Calculated properties

Calculations on hexagonal LuTiZr6 intermetallic (space group P-6m2) with HSE06 (remark: doubtful: it includes the strain energy of another functional's geometry) yield a formation energy of 0.04 eV/atom. Calculations on trigonal RuRh3Co2 intermetallic (space group P3m1) with r2SCAN yield a net magnetic moment of 0.76 μB/atom. With OFR2, we obtain for trigonal cobalt indium tin antimonide (Co4In3Sn2Sb) (space group P3m1) a volume of 18.1 Å³/atom. With PBEsol+D3, we obtain for rhombohedral sodium indate (space group R-3m) (uniaxial [1-100] strain of -2.4%, laterally clamped) an energy relative to the unstrained cell of 5.201 meV/atom and a uniaxial stress, positive in tension of -5.726 GPa. With PBEsol, we obtain for tetragonal strontium tungsten tin oxide (Sr4WSnO8) (space group P4/mmm) (uniaxial [100] strain of +4.5%, laterally clamped) a density of states within about 0.4 eV of the Fermi level of 0.245 states/eV per atom, an energy relative to the unstrained cell of 20.60 meV/atom and a uniaxial stress, positive in tension of 9.430 GPa. Calculations on SnPt4S7Se3 (space group P3m1) with r2SCAN+D3(BJ) yield a volume of 20.1 Å³/atom. With rVV10, we obtain for tetragonal Sc4WMn5 intermetallic (space group P4/mmm) (FM) (remark: doubtful: it includes the strain energy of another functional's geometry) a formation energy of 0.06 eV/atom. Calculations on Ti5TaSb2 (space group P-4m2) (+2% uniaxial strain along [001]) with PBEsol (remark: doubtful: the average over energy may be far from the value at the Fermi level itself, and can even change the other way) yield a density of states within about 0.2 eV of the Fermi level of 1.541 states/eV per atom. With PET-MAD-S 1.6 (machine-learned potential), we obtain for monoclinic zirconium molybdenum tin sulfide (ZrMoSn2S8) (space group C2/m) (remark: without LO-TO splitting) a highest zone-center phonon frequency of 350 cm-1. With MACE-MPA-0 (machine-learned potential), we obtain for monoclinic NaGaCl3Br (space group Cc) (remark: doubtful: it relaxed to a cell whose proportions differ from the given one's by over 8%) a volume of 34.2 Å³/atom. With r2SCAN+D3(BJ), we obtain for rhombohedral hafnium tantalum selenide (Hf2TaSe6) (space group R-3) a volume of 23.9 Å³/atom. Calculations on trigonal Mo2RhS2Se4 (space group P3m1) with HSE06 yield a theoretical band gap of 0.00 eV. Calculations on BaAl2Zr2O8 (space group P-3) with revPBE0 yield a theoretical band gap of 6.72 eV. With HSE06, we obtain for wurtzite BeSe (space group P63mc) a theoretical band gap of 4.12 eV. When BeSe (F-43m) is measured, the band gap is 4.0 eV. Calculations on hexagonal AuZn5 intermetallic (space group P-62m) with PET-MAD-S 1.6 (machine-learned potential) yield a lowest optical phonon at the zone centre (negative if imaginary) of 79.93 cm⁻¹. Calculations on orthorhombic V2Cu intermetallic (space group Fmmm) ((001) biaxial strain, ε = +2.4%) with HSE06 yield a theoretical band gap of 0.00 eV. Calculations on tetragonal Ir2HgGa intermetallic (space group P4/mmm) with r2SCAN yield a density of 17.44 g/cm³ and a mean distance to the nearest neighbour of 2.662 Å. Calculations on orthorhombic phosphorus trifluoride (space group Ama2) with HSE06+D3 yield a lattice constant a of 8.017 Å, a lattice constant b of 8.134 Å, a lattice constant c of 4.471 Å, a density of 2.004 g/cm³, a mean distance to the nearest neighbour of 1.576 Å and a shortest distance from P to its first shell of neighbours of 1.575 Å. With HSE06, we obtain for trigonal Ga2Al4N5P (space group P3m1) a theoretical band gap of 0.00 eV. With r2SCAN, we obtain for orthorhombic LiSb3O4Br2 (space group Amm2) ((100) biaxial strain, ε = -1%) a theoretical band gap of 2.01 eV. With evGW@r2SCAN, we obtain for tetragonal Rb2TeO2F4 (space group I4/m) (-2.25% uniaxial strain parallel to [100]) a theoretical band gap of 8.52 eV. Calculations on tetragonal Mg4Ta2Pd3Ir3 intermetallic (space group P4/mmm) with optPBE-vdW yield a formation energy of -0.54 eV/atom. Calculations on trigonal titanium carbide (Ti6C) (space group P-31m) (at the lattice parameters of Hf6C) with SOGGA yield a density of states within about 0.2 eV of the Fermi level of 1.208 states/eV per atom. Calculations on monoclinic lanthanum scandium indium oxide (La2ScInO6) (space group P2_1/c) (P = 3 GPa) with r2SCANh yield a theoretical band gap of 5.33 eV. With r2SCAN, we obtain for cubic Nb6NiPt intermetallic (space group Pm-3) a density of states within about 0.2 eV of the Fermi level of 1.100 states/eV per atom, a shear modulus (Hill average) of 87.89 GPa, a Young's modulus (Hill average) of 230.6 GPa, an elastic constant C11 of 384.7 GPa, an elastic constant C12 of 113.6 GPa and an elastic constant C44 of 65.32 GPa. With r2SCAN, we obtain for monoclinic CoCu5 intermetallic (space group P2/m) a density of states within about 0.2 eV of the Fermi level of 0.468 states/eV per atom, a spin polarisation near the Fermi level of -37.42 % and a largest spin moment on one atom of 1.919 μB. With PBEsol, we obtain for orthorhombic In2B2NAs3 (space group Amm2) a volume of 17.5 Å³/atom. With LDA, we obtain for tetragonal YFe2Sn2 intermetallic (space group I4/mmm) a density of states within about 0.2 eV of the Fermi level of 0.894 states/eV per atom, a spin polarisation near the Fermi level of -34.22 % and a largest spin moment on one atom of 2.448 μB. Calculations on orthorhombic PbZn3Se3Te (space group Imm2) (at the lattice parameters of CdZn3Se3Te) with HSE06 yield a theoretical band gap of 0.66 eV. With r2SCAN, we obtain for trigonal Cd6Ni2Pt intermetallic (space group P-3m1) a theoretical band gap of 0.00 eV. Calculations on CoPt2Cu2 (space group P-3m1) with r2SCAN yield a net magnetic moment of 0.48 μB/atom. Calculations on orthorhombic ordered Cd0.5Mg0.5Se0.5Te0.5 (space group Pmn2_1) with r2SCAN yield a transverse speed of sound in a polycrystal of 1.827 km/s and an elastic Debye temperature of 195.4 K.